Relaxed structures from a DFT study of these cases:
- the reaction Zr* + TMEDA(g) → Zr(TMEDA)* (TMEDA = tetramethylethylenediamine) at a top Zr atom (originally bonded to 6 F) on amorphous ZrF4
- the reaction Zr(TMEDA)* + 4 F* → Zr vacancy + ZrF4(TMEDA)(g) (TMEDA = tetramethylethylenediamine) at a top Zr atom (originally bonded to 6 F) on amorphous ZrF4
- the reaction Zr* + 4 F* → Zr vacancy + ZrF4(g) at a top Zr atom (originally bonded to 6 F) on amorphous ZrF4
- the reaction Zr* + 4 F* + TMEDA(g) → Zr vacancy + ZrF4(TMEDA)(g) (TMEDA = tetramethylethylenediamine) at a top Zr atom (originally bonded to 6 F) on amorphous ZrF4
- a top Zr atom (originally bonded to 6 F) carrying 1 TMEDA (TMEDA = tetramethylethylenediamine) on amorphous ZrF4

They can include metastable forms and reference structures, such as a clean host or a free molecule. Learned potentials proposed many of the starting structures, and made any amorphous part.

A slab (C6F84H16N2Zr21), relaxed in r2SCAN+rVV10 with the first 29 atoms held:
129
Lattice="11.8 0 0 0 11.8 0 0 0 32.5" pbc="T T F"
F 5.17 3.667 6
F 0.532 4.225 6.299
F 5.885 0.834 6.603
F 3.021 1.759 6.646
F 0.841 9.251 6.901
F 9.832 0.775 7.142
Zr 4.769 2.257 7.186
F 8.232 7.753 7.41
F 10.081 3.403 7.685
F 5.358 6.38 7.696
F 0.776 6.566 7.722
Zr 11.765 4.638 8.037
F 10.121 5.927 7.964
F 6.467 2.883 8.49
F 3.026 7.664 8.563
Zr 1.106 8.451 8.568
F 0.235 2.608 8.72
F 3.941 3.478 8.74
F 10.767 8.273 8.673
F 2.725 10.107 8.707
Zr 10.246 1.605 8.767
F 4.37 0.72 8.857
F 1.751 4.505 8.991
F 11.655 0.06 9.06
Zr 8.93 7.241 9.077
F 4.989 9.115 9.229
Zr 4.928 7.051 9.395
F 8.822 0.213 9.552
F 8.221 5.291 9.582
F 6.943 7.473 9.73
F 8.894 2.814 9.771
F 8.57 9.296 9.774
Zr 4.138 10.896 9.947
F 6.32 10.939 10.049
F 11.142 4.915 10.111
F 5.816 5.219 10.091
F 3.445 5.857 10.054
F 0.649 9.718 10.081
Zr 7.016 3.527 10.313
F 0.793 7.143 10.257
F 2.092 2.276 10.467
F 2.275 11.641 10.601
Zr 3.099 3.877 10.688
F 10.871 1.41 10.857
F 5.031 3.061 10.95
F 9.982 7.093 10.901
F 7.04 1.667 11.013
Zr 8.125 10.83 11.069
Zr 0.309 11.571 11.1
F 10.299 10.612 11.161
F 3.561 9.541 11.387
F 1.435 4.852 11.51
F 4.997 7.521 11.476
F 4.527 0.249 11.611
Zr 11.64 6.123 11.777
F 7.814 4.056 12.087
F 4.151 5.055 12.252
F 2.455 7.298 12.268
F 8.342 9.234 12.335
F 8.892 0.36 12.401
F 0.798 10.2 12.519
F 6.596 11.013 12.519
F 10.101 5.037 12.578
F 0.748 0.986 12.69
F 2.893 3.162 12.733
F 11.608 7.935 12.781
F 8.177 6.689 12.997
Zr 3.926 8.246 13.094
F 0.485 5.695 13.629
F 6.05 8.372 13.597
Zr 5.247 0.371 13.676
F 5.178 2.442 13.658
F 4.388 10.196 13.666
F 3.186 0.687 13.789
F 6.28 4.834 13.806
F 9.181 2.64 13.877
Zr 8.404 4.745 14.026
F 10.583 10.845 13.951
F 7.162 1.03 14.205
Zr 4.203 4.276 14.177
F 4.28 6.633 14.215
Zr 7.964 8.356 14.322
F 2.265 8.799 14.292
Zr 0.201 9.331 14.449
Zr 9.217 0.621 14.511
F 0.658 3.349 14.497
F 9.982 8.436 14.599
F 8.226 10.492 14.564
Zr 1.475 1.487 14.713
F 1.229 11.152 14.757
F 11.131 1.256 14.934
F 2.458 5.153 14.996
F 10.272 5.037 15.112
F 3.107 2.745 15.188
F 8.084 6.443 15.275
F 5.133 0.036 15.521
F 0.425 7.373 15.453
F 7.858 3.863 15.614
Zr 0.479 5.258 15.727
F 4.918 4.502 15.929
F 7.199 8.66 16.029
F 11.624 9.721 16.273
F 8.878 0.694 16.353
H 3.728 6.628 16.429
H 2.507 7.922 16.535
F 1.537 1.181 16.563
H 9.432 7.083 16.73
F 0.559 3.781 16.943
C 2.998 7.112 17.068
H 9.084 4.829 17.2
H 3.31 4.477 17.369
H 10.8 7.991 17.383
N 1.992 6.123 17.515
C 10.123 7.162 17.559
N 10.854 5.883 17.688
H 3.516 7.522 17.941
H 10.337 3.853 17.992
C 9.852 4.826 17.965
C 2.737 4.995 18.131
H 0.882 7.768 18.171
C 1.165 6.784 18.549
H 9.546 7.347 18.472
H 2.057 4.289 18.594
H 9.381 5.025 18.934
H 3.429 5.393 18.881
C 11.747 5.964 18.864
H 0.223 4.948 19.143
H 1.769 6.94 19.452
H 11.198 6.402 19.706

A slab (C6F84H16N2Zr21), relaxed in r2SCAN+rVV10 with the first 29 atoms held:
129
Lattice="11.8 0 0 0 11.8 0 0 0 32.5" pbc="T T F"
F 5.17 3.667 6
F 0.532 4.225 6.299
F 5.885 0.834 6.603
F 3.021 1.759 6.646
F 0.841 9.251 6.901
F 9.832 0.775 7.142
Zr 4.769 2.257 7.186
F 8.232 7.753 7.41
F 10.081 3.403 7.685
F 5.358 6.38 7.696
F 0.776 6.566 7.722
Zr 11.765 4.638 8.037
F 10.121 5.927 7.964
F 6.467 2.883 8.49
F 3.026 7.664 8.563
Zr 1.106 8.451 8.568
F 0.235 2.608 8.72
F 3.941 3.478 8.74
F 10.767 8.273 8.673
F 2.725 10.107 8.707
Zr 10.246 1.605 8.767
F 4.37 0.72 8.857
F 1.751 4.505 8.991
F 11.655 0.06 9.06
Zr 8.93 7.241 9.077
F 4.989 9.115 9.229
Zr 4.928 7.051 9.395
F 8.822 0.213 9.552
F 8.221 5.291 9.582
F 6.944 7.478 9.729
F 8.896 2.817 9.764
F 8.574 9.3 9.793
F 3.448 5.848 10.038
Zr 4.134 10.893 9.953
F 11.146 4.898 10.118
F 5.825 5.223 10.094
F 0.643 9.723 10.073
F 6.317 10.938 10.058
Zr 7.018 3.523 10.303
F 0.793 7.131 10.253
F 2.072 2.274 10.444
F 2.28 11.646 10.596
Zr 3.099 3.866 10.674
F 10.871 1.428 10.858
F 5.048 3.073 10.946
F 9.993 7.089 10.899
F 7.044 1.65 10.986
Zr 8.116 10.839 11.078
Zr 0.319 11.6 11.108
F 10.304 10.642 11.186
F 3.566 9.532 11.389
F 1.441 4.831 11.532
F 4.988 7.509 11.483
F 4.511 0.232 11.631
Zr 11.652 6.105 11.772
F 7.848 3.998 12.077
F 4.128 5.093 12.244
F 2.442 7.283 12.24
F 8.36 9.244 12.349
F 8.863 0.347 12.436
F 0.833 10.19 12.491
F 6.568 10.987 12.538
F 10.074 5.07 12.567
F 0.722 0.933 12.743
F 2.995 3.11 12.654
F 11.627 7.934 12.774
F 8.074 6.666 12.962
Zr 3.907 8.206 13.105
F 0.435 5.717 13.648
F 6.049 8.389 13.584
Zr 5.194 0.321 13.709
F 5.211 2.389 13.658
F 6.275 4.826 13.734
F 4.3 10.148 13.703
F 3.14 0.654 13.823
F 9.143 2.568 13.891
Zr 8.397 4.715 13.993
F 10.566 10.854 13.967
F 0.674 3.254 14.113
Zr 4.228 4.232 14.119
F 7.132 0.951 14.266
F 4.271 6.636 14.256
Zr 7.971 8.318 14.304
F 2.162 8.654 14.324
Zr 0.175 9.343 14.375
Zr 9.182 0.595 14.547
F 10.013 8.429 14.58
F 8.233 10.443 14.614
F 1.144 11.115 14.758
Zr 1.46 1.448 14.87
F 2.452 5.052 14.874
F 10.267 4.684 15.049
F 11.117 1.224 15.073
F 3.13 2.714 15.142
F 8.309 6.425 15.231
F 7.771 3.87 15.576
Zr 0.481 4.834 15.621
F 5.096 11.776 15.55
F 4.953 4.478 15.867
F 0.225 6.772 15.864
F 7.158 8.539 15.996
F 0.031 9.366 16.258
F 8.847 0.687 16.396
F 0.844 2.989 16.437
F 1.98 0.789 16.564
H 3.563 6.31 16.576
H 9.404 3.372 16.926
H 2.19 7.398 16.909
H 9.147 5.682 17.015
H 3.502 4.041 17.235
C 2.795 6.58 17.292
N 1.929 5.408 17.568
H 10.409 6.761 17.606
H 10.784 2.573 17.714
N 10.877 4.686 17.685
C 10.106 3.421 17.752
C 9.912 5.808 17.769
C 2.803 4.298 18.021
H 3.282 6.895 18.222
H 2.222 3.415 18.264
H 0.578 6.752 18.429
H 9.538 3.39 18.688
C 1.024 5.787 18.676
H 9.435 5.802 18.755
H 3.368 4.625 18.901
C 11.765 4.738 18.864
H 0.416 3.754 18.989
H 1.61 5.915 19.595
H 11.171 4.943 19.763

A slab (C6F84H16N2Zr21), relaxed in r2SCAN+rVV10 with the first 29 atoms held:
129
Lattice="11.8 0 0 0 11.8 0 0 0 32.5" pbc="T T F"
F 5.17 3.667 6
F 0.532 4.225 6.299
F 5.885 0.834 6.603
F 3.021 1.759 6.646
F 0.841 9.251 6.901
F 9.832 0.775 7.142
Zr 4.769 2.257 7.186
F 8.232 7.753 7.41
F 10.081 3.403 7.685
F 5.358 6.38 7.696
F 0.776 6.566 7.722
Zr 11.765 4.638 8.037
F 10.121 5.927 7.964
F 6.467 2.883 8.49
F 3.026 7.664 8.563
Zr 1.106 8.451 8.568
F 0.235 2.608 8.72
F 3.941 3.478 8.74
F 10.767 8.273 8.673
F 2.725 10.107 8.707
Zr 10.246 1.605 8.767
F 4.37 0.72 8.857
F 1.751 4.505 8.991
F 11.655 0.06 9.06
Zr 8.93 7.241 9.077
F 4.989 9.115 9.229
Zr 4.928 7.051 9.395
F 8.822 0.213 9.552
F 8.221 5.291 9.582
F 6.934 7.458 9.726
F 8.89 2.816 9.777
F 8.563 9.284 9.763
Zr 4.134 10.896 9.964
F 6.316 10.941 10.045
F 11.148 4.879 10.099
F 5.765 5.203 10.093
F 3.419 5.924 10.135
F 0.653 9.713 10.08
Zr 7.013 3.527 10.317
F 0.784 7.109 10.259
Zr 3.105 3.923 10.6
F 2.265 11.662 10.562
F 2.124 2.311 10.698
F 10.88 1.418 10.854
F 4.994 3.044 10.914
F 9.983 7.074 10.885
F 7.027 1.687 11.022
Zr 8.126 10.814 11.071
Zr 0.309 11.571 11.113
F 10.296 10.602 11.163
F 3.574 9.531 11.392
F 1.437 4.808 11.514
F 5.015 7.487 11.495
F 4.498 0.259 11.621
Zr 11.618 6.072 11.805
F 7.701 4.101 12.105
F 2.477 7.303 12.326
F 8.307 9.221 12.334
F 8.911 0.389 12.355
F 3.881 4.71 12.377
F 10.012 5.06 12.527
F 0.8 10.189 12.51
F 6.626 11.083 12.492
F 0.805 0.968 12.668
F 11.642 7.868 12.754
F 8.117 6.694 13.042
Zr 3.966 8.247 13.13
F 2.295 3.11 13.477
F 4.523 10.222 13.617
Zr 5.252 0.405 13.697
F 5.011 2.473 13.664
F 0.383 5.469 13.669
F 6.058 8.302 13.701
F 3.201 0.675 13.912
F 9.096 2.679 13.868
F 6.15 4.833 13.863
F 10.594 10.877 13.97
Zr 8.27 4.761 14.062
F 7.161 1.09 14.183
F 4.181 6.588 14.229
F 2.406 9.023 14.249
Zr 9.229 0.643 14.446
Zr 4.041 4.262 14.449
Zr 8.01 8.367 14.381
Zr 0.279 9.353 14.45
F 8.224 10.523 14.513
F 10.041 8.445 14.571
F 11.148 1.4 14.718
Zr 1.505 1.591 14.751
F 1.184 11.247 14.774
F 10.133 4.93 15.067
F 0.806 7.423 15.117
F 2.364 5.213 15.247
F 8.096 6.47 15.334
F 5.216 0.038 15.537
F 0.61 3.418 15.497
F 3.265 2.691 15.576
F 7.722 3.852 15.638
Zr 0.228 5.463 15.825
F 4.934 4.632 16.08
F 7.27 8.734 16.078
F 8.983 0.626 16.309
F 11.73 9.629 16.283
F 1.488 1.206 16.612
H 9.755 2.892 16.583
F 10.989 6.78 16.763
H 2.831 7.069 16.953
H 8.892 5.078 17.183
H 11.287 2.292 17.266
H 3.432 4.897 17.403
C 10.401 2.891 17.454
H 2.222 3.659 17.704
H 1.387 7.782 17.714
N 10.772 4.286 17.753
N 1.516 5.675 17.833
C 2.155 7.013 17.804
C 2.573 4.643 18.007
C 9.513 5.007 18.067
H 9.842 2.458 18.29
H 9.72 6.008 18.427
H 2.728 7.169 18.723
H 8.97 4.442 18.834
H 0.505 3.466 18.924
H 11.728 6.469 18.945
C 11.626 4.319 18.957
C 0.598 5.612 18.997
H 2.879 4.613 19.058
H 11.012 4.21 19.859
H 1.187 5.688 19.918
